Computed values

In experiments on unstrained Cu2O (Pn-3m), the highest zone-centre phonon is 79 meV (Γ4- (Γ15-) mode). GGA-PBEsol predicts that Cu2O [Pn-3m] (-1.5% uniaxial strain along [111]) (remark: without LO-TO splitting) has a highest Γ-point phonon frequency of 656 1/cm. SevenNet-0 (machine-learned potential) gives HfZrN2 [C2] (remark: without LO-TO splitting) a highest Γ-point phonon frequency of 499 1/cm.